DFT results

Within harmonic transition-state theory on optB88-vdW//rev-vdW-DF2, the reaction Ti(N(CH3)2)3(Cp)* → Ti(N(CH3)2)2(Cp)* + N(CH3)2* on Si-terminated C54-TiSi2(111) precovered with 8.8 Cl per nm² (1.82 nm² cell) (remark: the same calculation in rev-vdW-DF2 missed its lab check on clean surfaces' barriers; the surface itself rearranges; the layer rearranges into a lower form than its reference; an adsorbed state may be short-lived; counts from the reactant's rearranged layer; the top may be too high, as its layer is in a higher form than the reactant's; may include a further rebuilding of the surface; may be too fast, as any rise to the separated fragments isn't counted) is found to have a log10 of the forward rate constant in s⁻¹ at 200 °C of -0.7, a log10 of the forward rate constant in s⁻¹ at 300 °C of 1.2 and a log10 of the forward rate constant in s⁻¹ at 400 °C of 2.5. Within optB88-vdW//rev-vdW-DF2, the reaction cyclo[C(CH3)CH2CH2CHCH]* → MeCpH* + H* on Si-terminated ZrSi2(021) (axes c < a < b) (MeCpH: 1-methylcyclopentadiene) (remark: the same calculation in rev-vdW-DF2 missed its lab check) is found to have an intrinsic activation energy of the surface step, from the adsorbed reactant of 1.21 eV. An O atom (of a hydroxyl; neighbours Zn at 1.94 Å (which has 4 O), Zn at 2.03 Å (4 O), Zn at 2.26 Å (4 O); H at 0.983 Å; 0.98 Å from the defect) at interstitial H (charge +1; as a hydroxyl; nearest metals Zn at 2.2 Å, Zn at 2.4 Å, Zn at 2.4 Å, Zn at 2.7 Å and In at 2.7 Å) in amorphous In-Zn-O with In:Zn = 1:5 (1 eV broadening, energy scale calibrated to ZnO's measured peak) was studied in LAK with a full core hole on r²SCAN geometries (remark: such values missed their lab check; a learned potential made the glass; includes a lasting rearrangement of the glass), where its oxygen K-edge XAS onset (0.25 Mb cross-section threshold) equals 533.30 eV, its spectral centroid E$_c$ of the oxygen K-edge absorption in the range 528 to 548 eV equals 539.47 eV, its O K-edge XAS peak position (1st of 3 peaks) equals 537.3 eV, its O K-edge absorption peak energy (2nd of 3 peaks) equals 538.7 eV and its O K-edge XAS peak energy E$_{peak}$ (3rd of 3) equals 542.2 eV. Within BEEF-vdW on rev-vdW-DF2 geometries, an ordered monolayer of the thiol C11H24OS (R-SH → RS* + H*, R = 11-hydroxyundecyl, H* on a surface anion) on bare monoclinic ZrO2(-111) (remark: this kind of calculation missed its lab check; at one density or more, protons moved, so the layer isn't quite the equation's product) is found to have a surface coverage giving the lowest energy per molecule, out of 2.25 and 4.51 of 2.25 molecules/nm². N replacing O near the interface of an amorphous HfO$_2$ layer on amorphous In$_3$GaZn$_2$O$_8$ (0.5 Å into the amorphous HfO2 from interface 1, at a site bonded to 2 Hf + 1 In + 1 Zn) was studied in HSE06 (remark: one site in one model; a metastable level; includes a wider rearrangement of the stack; not converged with the cell's size; this method missed its lab check), where its thermodynamic transition level (+2/+1), energy below the conduction band minimum of amorphous HfO$_2$ equals 3.80 eV. Within r²SCAN-D4/SMD//B3LYP-D4, Ge–Ge oxidation in GeH$_2$(GeH$_3$)–GeH$_3$ (Ge cluster model) by HO$_2$⁻(aq) (4 further explicit waters, etchant at 1 mol/L, one-step oxidation) (remark: this method missed its lab check; ωB97M-V's barriers for Ge and SiGe are far above those from measured etch rates) is found to have an overall free-energy barrier ΔG‡ (25 °C, largest climb from the reactants or any earlier minimum) of 82.9 kJ/mol and a per-bond log10 TST rate (rate in s⁻¹) for 1 M etchant at T = 25 °C of -1.7. An O atom (bonded to 2 Ga and 1 Zn at 1.83 to 1.94 Å) in amorphous Ga-Zn-O with Ga:Zn = 1:1 (defect-free, quenched sample 8) was studied in r²SCAN with semicore states (remark: such values missed their lab check; a learned potential made the glass), where its ¹⁷O quadrupole coupling constant (C_Q) equals 5.26 MHz. An N atom (bonded to 1 N at 1.45 Å and 2 Si at 1.69 to 1.73 Å; 2.6 Å from the defect's centre; 5.2 Å into the amorphous Si3N4 from the interface) at interstitial O (charge 0; 2.9 Å into the amorphous Si3N4 from the interface) in a stack of SiO2 on Si3N4 was studied in PBEsol ΔSCF on HSE06 geometries (remark: atoms' shifts narrowly missed their lab check; one small model of the interface; atoms move off their sites), where its ΔBE (N 1s, same atom, with defect minus without) equals 1.29 eV, its ΔE$_B$^initial(N 1s) vs. the same atom without the defect equals 1.20 eV and its core-hole screening contribution to the N 1s shift with respect to the same atom in the absence of the defect equals 0.09 eV.